Calculations on orthorhombic CaSi (calcium monosilicide) (Cmcm, orthorhombic) (exactly stoichiometric) with PBEsol + transition-state theory with r2SCAN vibrations (remark: the same calculation in r2SCAN missed its lab check on diffusion in compounds; a lower path may exist) yield an E_a(Ca, ∥ c, 300 °C) for net transport, non-tracer of 2.77 eV, a log₁₀ of the c-axis Ca diffusivity for net mass transport (not the tracer diffusivity) in cm²/s at 100 °C of -38.4, a log₁₀ of the c-axis Ca diffusivity for net mass transport (not the tracer diffusivity) in cm²/s at 300 °C of -25.3 and a log₁₀ of the c-axis Ca diffusivity for net mass transport (not the tracer diffusivity) in cm²/s at 400 °C of -21.7.

Calculations on CaSi2 (R-3m) (0.2 at.% excess Si) with RPBE + transition-state theory with r2SCAN vibrations (remark: the same calculation in r2SCAN missed its lab check on diffusion in compounds; a lower path may exist) yield an Arrhenius activation energy of the basal-plane mass-transport diffusion coefficient of Ca (not the tracer coefficient) at 300 °C of 1.09 eV, a log10 of the mass-transport (not tracer) diffusion coefficient of Ca in cm²/s at 100 °C in the basal plane of -18.1, a log10 of the mass-transport (not tracer) diffusion coefficient of Ca in cm²/s at 300 °C in the basal plane of -13.1 and a log10 of the mass-transport (not tracer) diffusion coefficient of Ca in cm²/s at 400 °C in the basal plane of -11.7.

With r2SCAN + transition-state theory with r2SCAN vibrations, we obtain for cubic Al2Ca (Fd-3m, cubic) (exactly stoichiometric) (remark: this method missed its lab check on diffusion in compounds; a lower path may exist) an activation energy for net-transport (not tracer) diffusion of Ca at 300 °C of 2.14 eV, a log₁₀ of the Ca diffusivity for net mass transport (not the tracer diffusivity) in cm²/s at 100 °C of -30.9, a log₁₀ of the Ca diffusivity for net mass transport (not the tracer diffusivity) in cm²/s at 300 °C of -20.8, a log₁₀ of the Ca diffusivity for net mass transport (not the tracer diffusivity) in cm²/s at 400 °C of -18.0, a frequency factor D_0 for net Ca transport (not the tracer value) of 0.01 cm²/s and a V_a of D_Ca (net-transport diffusivity, not tracer) of 1.75 atomic volumes.